DFT results

r²SCAN+rVV10 with HSE06 band edges predicts that InF₃(011̄2) with an Ag₂F(101̄0) overlayer (remark: this method failed a lab check: a barrier's change between two metals on one substrate) has a φBn of 0.504 eV and a φBp of 5.93 eV.
r²SCAN+rVV10 gives the Ti(0001)/NaI(100) interface, coincidence cell 2 (remark: this method failed a lab check: work of separation) an interface separation energy of 0.691 J/m².
r²SCAN+rVV10 with HSE06 band edges gives I-42d CuGaS2(110) on F-43m ZnS(110) a valence band discontinuity ΔEv (positive if higher in the film) of 0.921 eV and a conduction band discontinuity ΔEc (positive if higher in the film) of -0.300 eV.
a dielectric-dependent hybrid+SOC predicts that the junction between β-(AlₓGa₁₋ₓ)₂O₃ (x = 0.25) and β-Al₁.₂₅In₀.₂₅Ga₀.₅O₃ on β-Al₀.₅Ga₁.₅O₃(2̄01) (remark: this method failed a lab check: barrier for holes) has a valence band discontinuity ΔEv (positive if higher in the first layer) of 0.0495 eV.
r²SCAN+rVV10 gives the cubic CdSe(110)/ZnSnSb₂(110) interface an interface separation energy of 1.04 J/m², a minimum atom–atom distance between film and substrate of 2.47 Å and a potential step due to the interface dipole of 0.205 eV.
r²SCAN+rVV10 predicts that P4/mbm Hf3Si2(100) on F-43m ZnS(110) (remark: this method failed a lab check: work of separation) has an interface separation energy of 2.29 J/m².
r²SCAN+rVV10 gives the RbF(100)/CsICl₂(123̄2) interface an interface separation energy of 0.158 J/m², a minimum atom–atom distance between film and substrate of 2.87 Å and a potential step due to the interface dipole of -0.0759 eV.
r²SCAN with HSE06 band edges predicts that Ir₃Ni on an a-ZrO₂ substrate (remark: a learned potential made the glass; doubtful) has a φBp of 3.14 eV.
HSE06+SOC predicts that the junction between InAs and In₀.₆₈₇₅Al₀.₃₁₂₅As₀.₁₂₅P₀.₈₇₅ on InAs₀.₂₅P₀.₇₅(001) has a conduction band discontinuity ΔEc (positive if higher in the second layer) of 0.822 eV, a valence band discontinuity ΔEv (positive if higher in the first layer) of 0.486 eV, a calculated bandgap of the first layer of 0.318 eV and a calculated bandgap of the second layer of 1.63 eV.
r²SCAN+rVV10 gives the BaNbO₃(100)/Mo₂N(001) interface an interface separation energy of 4.16 J/m², a minimum atom–atom distance between film and substrate of 2.08 Å and a work function of the film minus that of the substrate of -1.02 eV.
HSE06+SOC predicts that the junction between InₓGa₁₋ₓAs (x = 0.8125) and In₀.₁₈₇₅Al₀.₈₁₂₅As₀.₆₂₅Sb₀.₃₇₅ on InP(001) has a conduction band discontinuity ΔEc (positive if higher in the second layer) of 1.09 eV, a valence band discontinuity ΔEv (positive if higher in the first layer) of 0.0698 eV, a calculated bandgap of the first layer of 0.421 eV and a calculated bandgap of the second layer of 1.59 eV.
dielectric-dependent PBE0 gives a 4H-SiC channel with an a-Ta₀.₉Zr₀.₁O₁.₄₉N₀.₆₄ dielectric (remark: a learned potential made the glass) a calculated Eg (insulator) of 3.83 eV.